Relaxed structures from a DFT study of gaseous NiPr2; name: diisopropylaminyl radical

They can include metastable forms and fragments. An ion may have rearranged or come apart. Learned potentials proposed many of the starting structures.

The cation of the molecule with SMILES CC(C)[N]C(C)C (6 C, 14 H and 1 N atoms, charge +1, singlet), relaxed in ωB97X-D3(BJ):
21
pbc="F F F"
C 1.677 -1.207 -0.36
C 1.299 0.193 0.002
C 2.368 1.185 0.304
N 0.064 0.558 0.049
C -1.151 -0.261 -0.205
C -1.699 -0.767 1.127
C -2.144 0.597 -0.981
H 1.486 -1.37 -1.434
H 2.744 -1.378 -0.172
H 1.087 -1.943 0.203
H -0.123 1.525 0.305
H 1.977 2.191 0.507
H 3.069 1.225 -0.546
H 2.946 0.831 1.173
H -0.831 -1.106 -0.83
H -0.96 -1.38 1.666
H -1.997 0.072 1.774
H -2.589 -1.387 0.945
H -1.719 0.95 -1.933
H -2.463 1.469 -0.387
H -3.041 0.004 -1.207
